At the r²SCAN, from the optical spectrum level, Ba2HgSbO6 [R-3] shows a free-carrier plasma energy of 2.62 eV.
At the G0W0@r²SCAN (with r²SCAN's spin-orbit coupling added) level, Sr2BiScO6 [R-3] shows a calculated lowest direct energy gap at the G0W0 level including spin–orbit interaction of 4.37 eV and a lowest direct bandgap relative to the fundamental bandgap (one-shot GW with spin-orbit interaction) of 0.00 eV.
At the HSE06 level, orthorhombic RbCl3 [Pnma, #62] shows a calculated band-gap energy of 4.2 eV.
According to r²SCAN, of the electrons alone, at long wavelengths, triclinic PbGa2GeS6 [P1, #1] has an optical anisotropy Δn of 0.149 and a real part of the refractive index of 2.470.
According to the Bethe-Salpeter equation (on r²SCAN's bands), indium orthovanadate-III has a lowest singlet exciton binding energy from the Bethe–Salpeter equation of 1.336 eV, an energy separation from S1 to the first bright excitonic state of 162 meV, a total oscillator strength per unit volume of the lowest-energy bright exciton of 0.70 per nm³, an oscillator strength of the first bright exciton along its strongest polarization direction of 2.1 per nm³ and a singlet–triplet energy gap ΔEST of 415.3 meV.
According to HSE06, FePSe [P21212] has a calculated band-gap energy of 1.6 eV.
At the linear response in r²SCAN level, cubic La3PbN [Pm-3m, #221] shows a λep (r2SCAN) of 0.62.
According to PBEsol, tetragonal Ra2Mg [I4/mmm, #139] has a logarithmic average phonon frequency ω_log of 7.0 meV and a λ × mean-squared phonon energy of 34 meV².